DFT results

Ag2Ta2Se5S [Cm, #8], uniaxial strain ε = +1% along [010] by r2SCAN meta-GGA → volume 21.1 Å^3/atom
calcium chromium oxide Ca2CrO4 [I4/mmm, #139], spin-unpolarized by MS1 → volume 11.7 Å^3/atom
CoPt5 intermetallic [Cmmm, #65] by EAM (force field) → volume 14.3 Å^3/atom
YGa3 [Pm-3m], -3% biaxial strain in the (001) plane by LAK (remark: doubtful) → average electron speed at the Fermi level 7.234 10⁵ m/s
Rb2Na2Au2SbP [Pm, #6] by DFT (PBEsol) → volume 28.2 Å^3/atom
copper thallium telluride CuTlTe2 [P-4m2, #115] by DFT (PBEsol) → GH 16.25 GPa, VRH Young's modulus 43.58 GPa, elastic stiffness coefficient c11 70.28 GPa, elastic stiffness coefficient c12 27.47 GPa, elastic stiffness coefficient c13 39.11 GPa, elastic stiffness coefficient c33 59.20 GPa
hafnium titanium nitride Hf2TiN [Cmmm, #65] by r2SCAN meta-GGA → volumetric mass density 10.61 g/cc, mean nearest-neighbour (NN) spacing 2.177 Å, cell parameter a 4.568 Å, lattice parameter b 9.172 Å, c-axis lattice parameter 3.129 Å, ⟨d⟩ from the Ti site to its 2 NNs 2.284 Å
rubidium mercury aluminum telluride RbHg2AlTe4 [I222, #23] by r2SCAN meta-GGA → volumetric mass density 5.576 g/cc, mean nearest-neighbour (NN) spacing 2.799 Å, cell parameter a 7.242 Å, lattice parameter b 8.887 Å, c-axis lattice parameter 9.476 Å, ⟨d⟩ from the Al site to its 4 NNs 2.638 Å
wurtzite-stannite CZTS, under 4 GPa by HSE06 hybrid DFT → lowest photon energy hν with α ≥ 10 μm⁻¹ 3.165 eV, power reflection coefficient at 589 nm 20.70 %, refractive index at 589 nm 2.657, extinction coefficient at 589 nm 0.168, refractive index at 193 nm 2.593, extinction coefficient at 193 nm 1.332 [experimental value: Cu2ZnSnS4 (I-4) at ambient pressure: refractive index 2.694 (at 1549.8 nm, 300 K, spectroscopic ellipsometry)]
CsTlIn2ICl3 [Pm, #6] by HSE06 hybrid DFT → volume 41.1 Å^3/atom
Co4N [Pm-3m], +1.5% biaxial strain in the (001) plane by GAM → net magnetic moment μ 1.39 μB/atom
TaCoNiGa intermetallic [F-43m, #216] by DFT (PBEsol) → volume 12.7 Å^3/atom
Au3AsTe3 [R3m, #160], in the unit cell of Tl3AsTe3 by DFT (PBEsol) → mean nearest-neighbour (NN) spacing 2.694 Å, ⟨d⟩ from the Au site to its 14 NNs 3.865 Å
Mn4NiAl5 intermetallic [P4/mmm, #123], (100)-plane biaxial strain: -1% by r2SCAN meta-GGA → volume 12.9 Å^3/atom
HfPd5Al4 intermetallic [P4/mmm, #123] by HSE06 hybrid DFT → volume 14.9 Å^3/atom
Fe2CoNi8 intermetallic [C2/m, #12] by EAM (force field) → GH 72.07 GPa, VRH Young's modulus 188.8 GPa, Poisson's ratio (Voigt–Reuss–Hill average) 0.310, longitudinal wave velocity of the polycrystalline aggregate 5.471 km/s, speed of sound (shear waves, polycrystal) 2.870 km/s, Debye temperature derived from elastic moduli 429.1 K
C12H4I4O2S4 [P-1], -1% biaxial strain in the (100) plane by optPBE-vdW → calculated Eg 0.00 eV
zirconium indium nitride Zr3InN2 [P63/mmc, #194], under 12 GPa by r2SCAN meta-GGA → ΔV/V0 -5.971 %
W18O49 [P2/m], +1.5% biaxial strain in the (001) plane, other dimensions held by HSE06 hybrid DFT (remark: doubtful: the cell isn't fully relaxed) → calculated Eg 0.00 eV
Na4BaAs2 [R-3m] by HSE06 hybrid DFT → calculated min. direct gap 1.214 eV, hole conductivity effective mass (directional harmonic mean) 0.612 m₀
copper cadmium mercury iodide Cu4CdHgI8 [Amm2, #38] by r2SCAN meta-GGA → CBM effective mass 0.30 m₀
calcium palladium silver antimonide Ca2Pd4AgSb3 [P-4m2, #115] by PET-OMat-S (machine-learned potential) → formation enthalpy -0.66 eV/atom
Al2Ga2SSe5 [P-3m1, #164] by LAK → calculated min. direct gap 0.616 eV
DyIBr [P21/m] by HSE06+D3(BJ) → maximum local spin moment 4.015 μB
magnesium gallium fluoride MgGaF5 [C2/c, #15] by HSE06 hybrid DFT → calculated min. direct gap 7.775 eV
barium platinum nickel antimonide Ba2PtNiSb2 [P-6m2, #187] by MACE-MPA-0 (machine-learned potential) → volume 29.4 Å^3/atom
Ta2NbIr3Ga3 intermetallic [Amm2, #38] by r2SCAN meta-GGA → density of states within about 0.2 eV of the Fermi energy 0.353 states/eV per atom
Fe4PtNi intermetallic [Cmmm, #65] by DFT (PBEsol) → formation enthalpy -0.04 eV/atom
Ag2InBi2 [P21/m] by DFT (PBEsol) → Ag-site bond distance averaged over the first neighbor shell 2.977 Å
titanium cobalt palladium germanide Ti3CoPd2Ge3 [Amm2, #38], (001) in-plane biaxial strain of +1%, no out-of-plane cell relaxation by DFT (PBEsol) → calculated Eg 0.00 eV
Ti2FePtNi4Pd4 [P1, #1], in the unit cell of Mn2FePtNi4Pd4 by DFT (PBEsol) → calculated Eg 0.00 eV
La3Al2In4 intermetallic [C2/m, #12] by PET-OMAD-S (machine-learned potential) → GH 22.37 GPa, VRH Young's modulus 58.72 GPa, Poisson's ratio (Voigt–Reuss–Hill average) 0.312, longitudinal wave velocity of the polycrystalline aggregate 3.520 km/s, speed of sound (shear waves, polycrystal) 1.840 km/s, Debye temperature derived from elastic moduli 206.9 K